DFT results

r²SCAN predicts that titanium orthosilicate (TiSiO₄) (I4₁/amd) has a shear modulus of 108 GPa and a Young's modulus of 284 GPa. r²SCAN predicts that PaCoAs₂ (P4/nmm) has a volume of 18.1 Å³/atom. GGA-PBE predicts that Na₂La₂Fe₂Cl₃ (P-3m1) has a largest atomic moment of 1.21 μB, a magnetisation of 0.11 T, a size of the spin polarisation at Fermi level of 10 % and a lead of parallel spins over the best other order of 0.0 meV per magnetic atom. r²SCAN predicts that RbLaEuF6 (P3) (remark: the magnetic order is undecided) has a largest atomic moment of 6.77 μB, a magnetisation of 0.57 T and a lead of parallel spins over the best other order of 0.0 meV per magnetic atom.